Simulation summary

Formula & Symmetry & Case & Functional & net magnetization [μ_B/atom] \\
\hline
TiVMn2S8 & P-1 & P-1 order with 67% unlike pairs & r²SCAN+rVV10 & 0.58 \\
Ba$_2$OsBiO$_6$ (barium osmium bismuth oxide) & R-3 & - & TASK & 0.30 \\